Simulation summary

We ran r²SCAN on NiInCr4S8 (F-43m) (for T = 300 K) and found that its lattice thermal conductivity is 11 W/(m K), its isotopically pure lattice thermal conductivity is 11 W/(m K), its lattice thermal conductivity in 100 nm grains is 5.5 W/(m K), its lattice thermal diffusivity is 5.4 mm²/s, its isochoric heat capacity is 2.02 MJ/(m³ K) and its heat capacity weighted anharmonic linewidth percent of frequency is 0.72. When Sb2OSe2 (C2/m) (for T = 300 K) is calculated with r2SCAN+rVV10, the frequency below which heat is carried in 100 nm grains (50%) is 48 cm-1 and the frequency below which heat is carried in 100 nm grains (90%) is 338 cm-1. When spinel CuZr2S4 is calculated with r²SCAN, the highest phonon energy is 47 meV. We ran r2SCAN+SOC on conduction electrons in ZrSeS (P3m1) (remark: The undoped crystal's own electrons and holes change the coefficient by 10 μV/K or more up to 10¹⁹ per cm³ at 900 K, and the second set's often at heavier doping and lower temperature too. Those values hang on the gap, and on giving electrons and holes the same relaxation time. r2SCAN usually makes a gap too narrow. HSE06 gives these bands a gap of 1.19 eV) and found that its highest power factor over relaxation time (with a coefficient of at least 100 microvolt per K, 300 K) is 22 ×10¹⁰ W/(m K² s). When conduction electrons in SrGa2Se2S2 (Cccm) is calculated with HSE06+SOC, the highest power factor over relaxation time (with a coefficient of at least 100 microvolt per K, 300 K) is 3.2 ×10¹⁰ W/(m K² s). We ran r²SCAN on CaB3O5(OH) (Pna21) and found that its highest polar longitudinal frequency is 3607 cm-1. When coesite (SiO2) (C2/c) is calculated with r²SCAN, the electronic permittivity is 2.54, the ionic permittivity is 2.52, the refractive index is 1.59, the birefringence is 0.004, the reflectance below the gap is 0.052 and the electronic polarisability is 2.78 Å³ per formula unit. Experimentally, it has a refractive index of 1.599 (coesite, monoclinic, at 589 nm) and a size of the birefringence of 0.005 (coesite, at 589 nm). Experimentally, SiO2 (α-quartz, P3121) has an electronic permittivity of 2.4. We ran r²SCAN on Y3C4 (P4/mnc) (for T = 300 K) (remark: metallic, and in good metals electrons carry most of the heat; the lattice part leaves out scattering by electrons, so may be too high) and found that its lattice thermal conductivity within one 100 nm grain (a) is 2.8 W/(m K), its lattice thermal conductivity within one 100 nm grain (b) is 2.8 W/(m K) and its lattice thermal conductivity within one 100 nm grain (c) is 1.8 W/(m K). We ran r²SCAN on Nb5Si3 (I4/mcm) and found that its percent change of axes for 1 percent of volume (a) is 0.30 and its percent change of axes for 1 percent of volume (c) is 0.40. We ran r2SCAN+rVV10 on ErSCl (Pmmn) and found that its rms displacement at 298 K (Er, a) is 0.088 Å, its rms displacement at 298 K (Er, b) is 0.085 Å, its rms displacement at 298 K (Er, c) is 0.125 Å, its rms displacement at 298 K (S, a) is 0.100 Å, its rms displacement at 298 K (S, b) is 0.077 Å and its rms displacement at 298 K (S, c) is 0.120 Å. We ran r2SCAN+U on ScZrMoO6 (P42nm) (for T = 300 K) and found that its lattice thermal conductivity (a) is 5.9 W/(m K), its lattice thermal conductivity (b) is 5.9 W/(m K) and its lattice thermal conductivity (c) is 5.5 W/(m K). When Co3V2O8 (Cmc21) (at 300 K) is calculated with r2SCAN+U, the cubic forces at classical thermal displacements percent of harmonic is 16, the four phonon percent of heat carrying phonons scattering is 4 and the tunnelling percent of conductivity is 7. We ran r²SCAN on SrMnSn (P4/nmm) (remark: may be too low, without LO-TO splitting) and found that its highest phonon frequency is 191 cm-1. We ran r²SCAN on Na2TeO3 (P21/c) and found that its vibrational free energy (50 K) is 52 meV/atom, its vibrational free energy (100 K) is 50 meV/atom, its vibrational free energy (200 K) is 37 meV/atom, its vibrational free energy (298 K) is 15 meV/atom, its vibrational free energy (600 K) is -92 meV/atom and its vibrational free energy (1000 K) is -289 meV/atom. When CuAlF6 (R-3) is calculated with r²SCAN (remark: without LO-TO splitting), the top optical phonon is 636 cm-1. When K3B6O10Br (R3m) is calculated with r²SCAN, the rms displacement at 298 K (K, c) is 0.130 Å, the rms displacement at 298 K (K, perpendicular to c) is 0.119 Å, the rms displacement at 298 K (B, c) is 0.092 Å, the rms displacement at 298 K (B, perpendicular to c) is 0.076 Å, the rms displacement at 298 K (O, c) is 0.116 Å and the rms displacement at 298 K (O, perpendicular to c) is 0.086 Å. We ran r2SCAN+SOC on Ga2SbAs (I-42d) (remark: The undoped crystal's own electrons and holes change the coefficient by 10 μV/K or more up to 10¹⁸ per cm³ at 900 K, and the second set's often at heavier doping and lower temperature too. Those values hang on the gap, and on giving electrons and holes the same relaxation time. r2SCAN usually makes a gap too narrow. HSE06 gives these bands a gap of 0.97 eV) and found that its undoped conductivity over relaxation time (300 K) is 1.7e-05 ×10¹⁸ per Ω m s, its undoped conductivity over relaxation time (600 K) is 0.011 ×10¹⁸ per Ω m s and its undoped conductivity over relaxation time (900 K) is 0.13 ×10¹⁸ per Ω m s. We ran r²SCAN on C12H8CdN2O4S (P-421m) (remark: signs depend on the cell's orientation) and found that its second-harmonic coefficient (d14) is -0.04 pm/V. We ran HSE06 on the XPS Ga 2p3/2 signal of ordered In0.75Ga0.25N (Cm) and found that its binding energy from the valence band top is 1112.59 eV. We ran r²SCAN on NaYS2 (R-3m) (for T = 600 K) and found that its median speed (heat carriers along the worst direction) is 1.9 km/s and its median lifetime (heat carriers along the worst direction) is 6.1 ps. When conduction electrons in Cu3TaSe3S (R3m) is calculated with r2SCAN+SOC, the Seebeck coefficient at 900 K (doping 1e+18 per cm³) is -744 μV/K, the Seebeck coefficient at 900 K (doping 1e+19 per cm³) is -546 μV/K, the Seebeck coefficient at 900 K (doping 1e+20 per cm³) is -348 μV/K and the Seebeck coefficient at 900 K (doping 1e+21 per cm³) is -152 μV/K. We ran r2SCAN+U+rVV10 on Mn3PtO8 (R-3m) (for T = 600 K) and found that its median speed (heat carriers along the worst direction) is 1.5 km/s and its median lifetime (heat carriers along the worst direction) is 21 ps. When CdZn3Te4 (P-43m) is calculated with r2SCAN and r2SCAN+rVV10 (remark: signs depend on the cell's orientation), the Pockels coefficient (r41) is -4.07 pm/V. We ran r²SCAN on Sr6GaN5 (P63/mcm) (for T = 600 K) and found that its lattice thermal conductivity within one 100 nm grain (a) is 1.5 W/(m K), its lattice thermal conductivity within one 100 nm grain (b) is 1.5 W/(m K) and its lattice thermal conductivity within one 100 nm grain (c) is 1.7 W/(m K).